DFT results

Calculations on Si: the Si(001) surface with 1 Al and 2 O added, structure a6e452 with DFT-r2SCAN yield an energy from the start of 0.31 eV.